DFT results

Q: What does RPBE ΔSCF on r2SCAN+rVV10 geometries give for a surface W atom (bonded to 10 W, and to O and Mo of the adsorbate; level with the adsorbate-free surface's top heavy atom; one of 3 alike) beside the adsorbed product of the step MoO2Cl* → MoO2* + Cl* (earlier: MoO2Cl2 dissociates at its bond to Cl) on bare W(110) (coverage 0.88 per nm²) (remark: its lab check passed, but had no case like this; the product may have lower forms)?
A: The binding energy Eb of the tungsten 4f7/2 level with respect to the Fermi energy after calibration to one experimental line is 31.26 eV and the W 4f7/2 binding energy shift relative to the substrate peak is -0.13 eV.